| Formula | System | Method | Remark | Final kinetic energy of the scattered Ar atom [eV] | E_f/Ei of the scattered Ar [%] |
|---|---|---|---|---|---|
| amorphous SiO₂ with 4.1 Si-CH₃ per nm² | one impact of a neutral 25 eV Ar atom, 0° incidence, targeted 0.1 Å from the center of the widest gap between the uppermost atoms, passing 1.83 Å from O at −1.7 Å and 1.53 Å from O at −2.5 Å relative to the top, 0 K slab | PBEsol molecular dynamics | not checked against measurements; one trajectory, not a mean; a learned potential made the glass | 1.23 | 4.9 |